Calculated properties

Q: What does B3LYP-D4/C-PCM give for the aqueous cleavage of the Si-H bond of SiH(SiH3)2-H (a cluster model of silicon) by OH⁻ (no further explicit waters, etchant at 1 mol/L, associative path) (remark: this method missed its lab check; with so few waters the separated reactants lie too high, so the etchant seems too reactive)?
A: The free-energy increase ΔG at 25 °C between the two states identified by ωB97M-V as setting the barrier is 43.8 kJ/mol.

Task: estimate the B3LYP-D4/C-PCM result for the aqueous cleavage of the Si-H bond of SiH-H on an edge of a ten-atom cage cut from silicon and capped with H, as on a (100) face (a cluster model of silicon) by OH⁻ (3 further explicit waters, etchant at 1 mol/L, associative path) (remark: this method missed its lab check).
Answer: free-energy increase ΔG at 25 °C between the two states identified by ωB97M-V as setting the barrier 94.3 kJ/mol

Task: estimate the B3LYP-D4/C-PCM result for the aqueous cleavage of the Ge-N bond of Ge(OH)3-NHGeH3 (a cluster model of germanium oxynitride) by OH⁻ (extra explicit waters: 3, etchant: 1 M, mechanism: associative) (remark: this method missed its lab check).
Answer: free-energy increase ΔG at 25 °C between the two states identified by ωB97M-V as setting the barrier 34.4 kJ/mol

Q: What does B3LYP-D4/C-PCM give for the aqueous cleavage of the Sb-O bond of Sb(OH)2-OSb(OH)2 (a cluster model of the native oxide of a III-V compound of Sb) by H3PO4 (extra explicit waters: 3, etchant: 1 M, mechanism: associative) (remark: this method missed its lab check)?
A: The free-energy increase ΔG at 25 °C between the two states identified by ωB97M-V as setting the barrier is -4.0 kJ/mol.

Q: What does B3LYP-D4/C-PCM give for the splitting of the Ge–Ge bond of the SiGe model cluster GeH(GeH3)(SiH3)-GeH3 on reaction with the F⁻ anion under aqueous conditions (3 additional explicit water molecules, 1 M etchant, direct pathway without adduct formation) (remark: this method missed its lab check; ωB97M-V's barriers for Ge and SiGe are far above those from measured etch rates)?
A: The free-energy increase ΔG at 25 °C between the two states identified by ωB97M-V as setting the barrier is 170.5 kJ/mol.

Task: estimate the B3LYP-D4/C-PCM result for H2PO4⁻ attack on a Si(OH)2F-OSiH3 cluster representing SiO2 with Si–O bond rupture in aqueous medium (extra explicit waters: 3, etchant: 1 M, mechanism: associative) (remark: this method missed its lab check).
Answer: free-energy increase ΔG at 25 °C between the two states identified by ωB97M-V as setting the barrier 43.2 kJ/mol

Q: What does B3LYP-D4/C-PCM give for the aqueous cleavage of the Si-O bond of Si(OSiH3)3-OSiH3 (a cluster model of SiO2) by water (helped by H3PO4) (3 further explicit waters, etchant at 1 mol/L, direct path with no adduct) (remark: this method missed its lab check)?
A: The free-energy increase ΔG at 25 °C between the two states identified by ωB97M-V as setting the barrier is 91.6 kJ/mol.

Q: What does B3LYP-D4/C-PCM give for the aqueous cleavage of the Si-N bond of Si(OH)2-NH in the ring Si(OH)2NH(SiH2NH)2 (a cluster model of silicon nitride) by HF with H3O⁺ (3 further explicit waters, etchant at 1 mol/L, its parts already together, associative path) (remark: this method missed its lab check; ωB97M-V's Si-N barriers are far below those from measured etch rates)?
A: The free-energy increase ΔG at 25 °C between the two states identified by ωB97M-V as setting the barrier is 24.1 kJ/mol.

Q: What does B3LYP-D4/C-PCM give for the aqueous cleavage of the In-O bond of [In(OH)3-OSi(OH)3]⁻ (a cluster model of a silicate of In) by HF with H3O⁺ (1 M pre-complexed etchant, +3 explicit H2O, new metal-ligand bond forms first) (remark: this method missed its lab check; the metal has fewer neighbors than in many solids, so may react far more easily than its film; the metal may hold too few waters; ωB97M-V's barriers on metals are below measured ones; forms with a further bridge, which can be much lower, were left out)?
A: The free-energy increase ΔG at 25 °C between the two states identified by ωB97M-V as setting the barrier is 29.7 kJ/mol.

Task: estimate the B3LYP-D4/C-PCM result for the hydrolysis of the Si–O bond of Si(CH3)(OH)2-OSiH3 (a low-k organosilicate cluster model) in aqueous solution (in neat water with 3 additional explicit waters, associative route) (remark: this method missed its lab check).
Answer: free-energy increase ΔG at 25 °C between the two states identified by ωB97M-V as setting the barrier 113.3 kJ/mol

Q: What does B3LYP-D4/C-PCM give for the cleavage of the Si–N bond of the silicon nitride cluster model Si(OH)3-NHSiH3 by HF in aqueous solution (extra explicit waters: 3, etchant: 1 M, mechanism: associative) (remark: this method missed its lab check; ωB97M-V's Si-N barriers are far below those from measured etch rates)?
A: The free-energy increase ΔG at 25 °C between the two states identified by ωB97M-V as setting the barrier is 47.9 kJ/mol.

Q: What does B3LYP-D4/C-PCM give for the rupture of the Ge–N linkage of Ge(OH)3-NHGe(OH)3, a molecular model of the oxidised germanium nitride surface, by the F⁻ anion in aqueous medium (extra explicit waters: 3, etchant: 1 M, mechanism: associative) (remark: this method missed its lab check)?
A: The free-energy increase ΔG at 25 °C between the two states identified by ωB97M-V as setting the barrier is 48.4 kJ/mol.